gas-phase ligand exchange between MoI₄ and BCl₃ to form MoClI₃ and BCl₂I by ωB97X-D3(BJ) → transition-state entropy at 298 K and 1 bar (relative to the separated reactants, triplet path, step 1 of 2) -163.5 J/(mol K), zero-point contribution to the transition-state enthalpy (relative to the separated reactants, triplet path, step 1 of 2) 0.5 kJ/mol
a free-standing (101) film of 6 cation layers cut from tetragonal (P42/nmc) HfO2, indexed on a 3.6 × 3.6 × 5.2 Å cell, with 2 H2O taken up on each face, doped with 2 Gd for Hf and 1 O vacancy per 45 Å² cell, dopants in the outermost cation layer at the face with the lower vacuum level before doping by r²SCAN on r²SCAN+rVV10 geometries (remark: the same calculation in r2SCAN+rVV10 missed its lab check; includes the doped film's leaving its phase; the doped film is only metastable with the dopants in the middle) → segregation energy from the film's middle (negative if favorable) -0.419 eV per Gd
beta-trisilicon tetranitride [P6₃/m], Ti-C pair (TiSi–CSi), total magnetization (μB): 0 for q = 0, 1 for q = -1, metastable minimum for q = -1 by HISS (remark: such values missed their lab check) → relaxation energy (charge 0, from the geometry of charge -1) 0.85 eV, Huang Rhys factor (charge 0, from the geometry of charge -1) 11, effective phonon energy (charge 0, along the 0/-1 configuration coordinate) 70 meV, relaxation energy (charge -1, from the geometry of charge 0) 0.85 eV, Huang Rhys factor (charge -1, from the geometry of charge 0) 11, effective phonon energy (charge -1, along the 0/-1 configuration coordinate) 67 meV
beryllium [P6₃/mmc], fully relaxed (0001)[11̄00] shear deformation by DFT (r2SCAN) (remark: not checked against measurements) → engineering shear strain at the peak stress 14 %
Al on Zr's site near the interface of amorphous ZrO2 on amorphous Al2O3, 2.7 Å into the amorphous ZrO2 from interface 1, at a site bonded to 8 O by HISS (remark: one site in one model; includes a wider rearrangement of the stack; involves a charge at which the stack's own anions bond to each other; not converged with the cell's size; the same calculation in HSE06 missed its lab check) → effective correlation energy U (charge 0) -0.77 eV
cuprite (dicopper oxide), Mg incorporated on the Cu sublattice (MgCu), total magnetization (μB): 1 for q = 0, 0 for q = -1, metastable minimum for q = 0 by hybrid DFT (HSE06) (remark: such energies were too low in their lab check) → vertical emission energy if radiative (electron capture at charge 0) 0.15 eV, vertical photoionization energy (electron release from charge -1) 0.53 eV, vertical emission energy if radiative (hole capture at charge -1) 1.50 eV, vertical photoionization energy (hole release from charge 0) 1.88 eV
monoclinic zirconium oxide [P2₁/c], H-Y pair (Hᵢ–Y_{Zr}), charge +1, spin 1/2, about C1 symmetry, nucleus: Zr with 7 O at 2.06 to 2.31 Å, 2.13 Å from the atom with the most spin by DD-PBE0 on HSE06 geometries (remark: a lower, rearranged state exists; the isotropic part is numerically unsure by about 3 MHz; the isotropic part lacks core polarization) → isotropic ⁹¹Zr hyperfine coupling a 7.36 MHz
[Ce(C₈H₄O₄)(H₂O)₈]+ in water, tricapped trigonal prismatic, doublet, ligand bound by 1 carboxyl O; ligand, in any protonation state: phthalate by B3LYP-D4/C-PCM with 12 explicit outer waters → mean bond length from Ce to the ligand's carboxyl O 2.470 Å, mean bond length from Ce to water 2.637 Å, number of hydrogen bonds donated to the outer waters 11, number of hydrogen bonds accepted from the outer waters 8
hafnium(IV) carbide [Fm3̄m], Al incorporated on the Hf sublattice (AlHf), chemical-potential range limited by precipitation of the pure elements or by vacancies forming spontaneously, without other compounds as competing phases by RPBE on r²SCAN geometries (remark: not checked against measurements) → solution energy (Hf-rich, Al from bulk Al) 3.03 eV, solution energy (C-rich, Al from bulk Al) 1.91 eV
Ba- and Ta-codoped o-HfO₂ (Pca2₁), Ba at 6.25% and Ta at 12.5% of the cation sublattice, σ = 0, Hf₂₆Ta₄Ba₂O₆₄ SQS (one configuration), homogeneous P reversal through Pbcm, O anions traversing the metal planes by DFT (r2SCAN) (remark: the same calculation in r2SCAN+rVV10 missed its lab check; real films switch at far lower fields) → intrinsic coercive field from the path's steepest slope (forward) 14.6 MV/cm, intrinsic coercive field from the path's steepest slope (backward) 18.3 MV/cm
ferroelectric lithium metaniobate [R3c], Pd incorporated on the Nb sublattice (PdNb) by r²SCAN with HSE06 band edges (remark: less sure for a partly filled d or f shell; the host's gap is unsure) → transition level above valence band (-3/-4) 4.42 eV, transition level below conduction band (-3/-4) 0.61 eV
bixbyite indium sesquioxide, Te incorporated on the O sublattice (TeO), charge +1, spin 1/2, about C1 symmetry, nucleus: In with 6 O at 2.16 to 2.21 Å, 5.2 Å from the atom with the most spin by hybrid DFT (HSE06) (remark: this charge is never the stable one; the isotropic part lacks core polarization) → principal ¹¹⁵In hyperfine value (smallest in size) 43.6 MHz, principal ¹¹⁵In hyperfine value (middle in size) 44.0 MHz, principal ¹¹⁵In hyperfine value (largest in size) 48.3 MHz
aqueous Si–O cleavage intermediate of Si(OSiH₃)₂(OH)-OH (cluster model for SiO₂) with H₂F₃⁻ as the attacking species, 3 further explicit waters, etchant at 1 mol/L, associative path; at this point: adduct by ωB97M-V/SMD//B3LYP-D4 → Si-O Wiberg bond order (bond to the leaving group) 0.42, intrinsic atomic orbital charge on the central Si 1.92 e, intrinsic atomic orbital charge on the leaving O -0.72 e, Si-F Wiberg bond order (new bond) 0.49
SnF₄(001) slab, reaction Sn(NMe2)2* + F* + Ga(NMe2)3(g) → Sn(NMe2)3* + GaF(NMe2)2(g) at a top Sn atom (originally bonded to 6 F), lateral cell area of 1.65 nm² by r²SCAN+rVV10 (remark: not checked against measurements; a state may be metastable) → reaction energy of the ligand's uptake 0.26 eV
zincblende boron monophosphide [F4̄3m], As incorporated on the P sublattice (AsP), charge state q = 0 by r²SCAN + T-matrix (remark: not checked against measurements) → lowest resonant phonon-scattering frequency (sharp or broad, from the scattering phase shifts) 6.3 THz
wurtzite GaN(0001) thin-film capacitor with its top and bottom V(110) electrodes shorted together, single domain, 8 cation planes thick, bcc V strained to the film's lattice by RPBE on r²SCAN+rVV10 geometries (remark: the same calculation in HSE06 missed its lab check; an interface reacted; a band edge is near the Fermi level in r2SCAN+rVV10, so carriers may spill into the film; in GaN, electron barriers came out too high and hole barriers too low) → electron barrier (interface that the polarization points away from) -0.11 eV, electron barrier (interface that the polarization points toward) 0.97 eV, hole barrier (interface that the polarization points away from) 2.09 eV, hole barrier (interface that the polarization points toward) 1.02 eV
Al diffusion along the coincidence interface of Cu(111) with Mo(110), matched at 10:8 surface cells, rotated by 5.3°, Mo strained by 0.3% and -1.7% by DFT (r2SCAN) (remark: this method missed its lab check; an idealized interface) → energy of the substitutional Al above the most stable state of Al there 0.00 eV, energy of the pair of substitutional Al and a vacancy on Cu sites above the most stable state of Al there 0.91 eV
a-SiO₂ terminated by OSi(CH3)3 (2.1 nm⁻²) and OH (2.1 nm⁻²), O atom (in O2; bonded to O, and to Si of the surface) of reacted O2 (turned into CH3O2 (with CH3 from the slab, on Si)), areal coverage of 0.69 per square nanometer by r²SCAN+rVV10 (remark: one small patch, and a learned potential made the glass; the surface is metastable, as it has a lower form; other products may be lower) → bond length O-O 1.48 Å, bond length O-Si (to the surface) 1.68 Å, height above the adsorbate-free surface's top heavy atom -0.6 Å
3C-SiC (F-43m) with Be on 3.12% of the C sites (1.5×10²¹ cm⁻³), periodic array of neutral dopants, at the undoped r2SCAN lattice, site symmetry -42m, no spin-orbit coupling by HSE06 on r²SCAN geometries (remark: not checked against measurements; another form is close in energy, and other methods may prefer it; the valence band edge is ill-defined) → calculated mean energy of the third-lowest minority-spin impurity band in the gap (above the valence band edge) 2.19 eV, calculated bottom of the third-lowest minority-spin impurity band in the gap (above the valence band edge) 2.03 eV, calculated top of the third-lowest minority-spin impurity band in the gap (above the valence band edge) 2.33 eV, filling of the third-lowest minority-spin impurity band in the gap 0.0 %, share on Be of the third-lowest minority-spin impurity band in the gap 26 %, share on Be's neighbors of the third-lowest minority-spin impurity band in the gap 33 %
reaction Mo(PhEt)2* → Mo(PhEt)* + PhEt* on Mo(110) precovered with 9.1 O per nm², 1.75 nm² cell, PhEt: ethylbenzene by harmonic transition-state theory on optB88-vdW//rev-vdW-DF2 (remark: the same calculation in rev-vdW-DF2 missed its lab check on clean surfaces' barriers; includes a transfer of charge that depends on the cell, and is probably overstated; the path may rise further; only an estimate, as no saddle converged; may be too fast, as any rise to the separated fragments isn't counted) → log10 of the forward rate constant in s⁻¹ (200 °C) 0.9, log10 of the forward rate constant in s⁻¹ (300 °C) 2.9, log10 of the forward rate constant in s⁻¹ (400 °C) 4.4
aqueous oxidation of the Si-P bond of SiH2(OH)-PH2 (a cluster model of phosphorus-doped silicon) by H2O2 with F⁻, multi-step oxidation pathway, 3 extra explicit waters, 1 mol L⁻¹ pre-associated etchant by ωB97M-V/SMD//B3LYP-D4 (remark: this method missed its lab check) → Gibbs energy of the reactant complex relative to the separated reactants (25 °C) 10.3 kJ/mol, Gibbs energy of the first transition state relative to the separated reactants (Si-O forms and H transfer, 25 °C) 54.5 kJ/mol, Gibbs energy of the intermediate relative to the separated reactants (adduct, 25 °C) 51.1 kJ/mol, Gibbs energy of the second transition state relative to the separated reactants (P-O forms, Si-P breaks, O-O breaks and 2 H transfers, 25 °C) 81.3 kJ/mol, Gibbs energy of the product complex relative to the separated reactants (25 °C) -402.7 kJ/mol
an O dangling bond (backed by two Al) with added H near the interface of amorphous Al2O3 on monolayer WSe2, 1.3 Å into the amorphous Al2O3 from interface 1 by r²SCAN+rVV10 (remark: one site in one model; a lower structure may be missing; not checked against measurements) → binding energy (positive if bound) relative to interstitial H 4.8 Å into the amorphous Al2O3 (Fermi level at the VBM of monolayer WSe2) 1.06 eV, binding energy (positive if bound) relative to interstitial H 4.8 Å into the amorphous Al2O3 (Fermi level at mid-gap of monolayer WSe2) 1.06 eV, binding energy (positive if bound) relative to interstitial H 4.8 Å into the amorphous Al2O3 (Fermi level at the CBM of monolayer WSe2) 0.82 eV
boron-doped amorphous silica (4 B per 15 Si, Si₃₀B₈O₇₂ supercell), reaction Si-O + NH3 → Si-NH2 + H-O of one molecule with one Si-O bond, at one 1.63 Å bond picked for a low transition state and for a low product, with the attacked Si bonded to 4 O, and the leaving O to 1 B and 1 Si at an angle of 137° to the bond by rev-vdW-DF2 on r²SCAN+rVV10 geometries (remark: the same calculation in r2SCAN+rVV10 missed its lab check on reaction energies; the glass is a bond-switching model) → reaction energy (from the free gas and the empty glass, negative if favourable) -0.20 eV
[Pd(C₃H₄N₂)(H₂O)₃]²⁺ + C₃H₄N₂ ⇌ [Pd(C₃H₄N₂)₂(H₂O)₂]²⁺ + H₂O in water, ligand, in any protonation state: imidazole by LC-ωPBE-D3(BJ)/SMD//B3LYP-D4 with no outer waters (remark: the same calculation in ωB97M-V/SMD missed its lab check; the method's mean absolute error on like measurements is 10.4 log units) → log10 of the binding constant at 25 °C 14.2
product-side complex on the gas-phase ligand-exchange pathway from AlH₂F + SiH₄ to AlH₃ + SiH₃F, spin singlet by r²SCAN-D4//ωB97X-D3(BJ) (remark: not checked against measurements) → enthalpy at 298 K relative to the separated reactants 23.5 kJ/mol
triniobium aluminide [Pm3̄n], unsupported 0.64-nm-thick nanosheet with (111) faces, made, thickness 9 atomic layers, two Al-terminated surfaces, T = 300 K, I ∥ [101̄] by PBEsol on rescaled r²SCAN geometries (remark: not checked against measurements) → ballistic conductance per width (Fermi level shifted by -0.2 eV) 3.53 G₀/nm, ballistic conductance per width (Fermi level shifted by -0.1 eV) 3.45 G₀/nm, ballistic conductance per width (Fermi level shifted by +0.1 eV) 2.59 G₀/nm, ballistic conductance per width (Fermi level shifted by +0.2 eV) 2.28 G₀/nm
a-Al₂O₃ on a-InGa₃Zn₂O₈, O vacancy with added N (charge +5; 5.0 Å into the amorphous Al2O3 from the interface; nearest its centre are N at 0.0 Å, O at 1.2 Å and O at 1.3 Å) in a stack by PBEsol on HSE06 geometries (remark: atoms' shifts narrowly missed their lab check; one small model of the interface; includes a wider rearrangement of the stack; atoms move off their sites) → initial-state O 1s binding-energy shift caused by the defect (one atom 1.2 Å from the defect's centre) 3.33 eV, initial-state O 1s binding-energy shift caused by the defect (one atom 1.3 Å from the defect's centre) 4.02 eV, initial-state Al 2p binding-energy shift caused by the defect (one atom 2.0 Å from the defect's centre) 1.03 eV, initial-state O 1s binding-energy shift caused by the defect (one atom 2.6 Å from the defect's centre, the lower in value of 2 sorts there) 0.31 eV, initial-state O 1s binding-energy shift caused by the defect (one atom 2.6 Å from the defect's centre, the higher in value of 2 sorts there) 0.51 eV, initial-state Al 2p binding-energy shift caused by the defect (one atom 2.8 Å from the defect's centre) 1.44 eV
trimolybdenum silicide [Pm3̄n], Pd incorporated on the Si sublattice (PdSi), chemical-potential range limited by precipitation of the pure elements or by vacancies forming spontaneously, without other compounds as competing phases by DFT (r2SCAN) (remark: not checked against measurements) → solution energy (Mo-rich, Pd from bulk Pd) 0.22 eV, solution energy (Si-rich, Pd from bulk Pd) 1.54 eV
one O₂ molecule on free-standing 1L 1H-MoS₂ with a closest-spaced pair of S vacancies, one in the upper and one in the lower face by r²SCAN+rVV10 (remark: r2SCAN+rVV10 missed its lab check on the few such cases measured; one such state, which may not be the lowest) → energy relative to the free gas (dissociated and chemisorbed) -8.67 eV
O-transfer channel of the gas-phase Ir(CH₂CHCH₂)(CO)₂ + N₂O reaction leading to IrO(CH₂CHCH₂)(CO)₂ + N₂ by transition-state theory with Eckart tunneling on ωB97M-V//ωB97X-D3(BJ) (remark: this method missed its lab check on rates; a far lower saddle may exist) → log10 of the rate constant in cm³ molecule⁻¹ s⁻¹ (100 °C, high-pressure limit) -38.2, log10 of the rate constant in cm³ molecule⁻¹ s⁻¹ (200 °C, high-pressure limit) -32.9, log10 of the rate constant in cm³ molecule⁻¹ s⁻¹ (300 °C, high-pressure limit) -29.4, log10 of the rate constant in cm³ molecule⁻¹ s⁻¹ (400 °C, high-pressure limit) -26.9
H-passivated Ge(001)-(2×1), neutral Se atom on Ge's site, 1.28 nm² slab cell by r²SCAN+rVV10 (remark: this method missed its lab check) → segregation energy from the ninth atomic layer to the second atomic layer (negative if favourable) -0.33 eV, segregation energy from the ninth atomic layer to the third atomic layer (between the dimer rows) (negative if favourable) -0.10 eV, segregation energy from the ninth atomic layer to the fourth atomic layer (between the dimer rows) (negative if favourable) -0.08 eV, segregation energy from the ninth atomic layer to the fourth atomic layer (under a dimer row) (negative if favourable) 0.12 eV, segregation energy from the ninth atomic layer to the sixth atomic layer (negative if favourable) 0.01 eV, segregation energy from the ninth atomic layer to the top atomic layer, with that site's H gone to the gas as ½ H2 (negative if favourable) -1.29 eV
amorphous In-Ga oxide (In:Ga = 3:1), Ga atom (bonded to 5 O; 3.91 Å from the defect) at an O vacancy holding one H (charge +1; as H on metal; the missing O was bonded to 4 In; nearest metals In at 1.9 Å, In at 2.3 Å, In at 2.6 Å, In at 2.8 Å and In at 3.3 Å) by DFT (r2SCAN) (remark: not checked against measurements; a learned potential made the glass; without the cell's charged background, about 0.2 eV higher per unit of positive charge; with the core hole its sign may differ) → initial-state Ga 1s binding-energy shift (relative to its element's mean in the defect-free film) 0.23 eV, initial-state Ga 1s binding-energy shift (relative to the same atom without the defect) 0.05 eV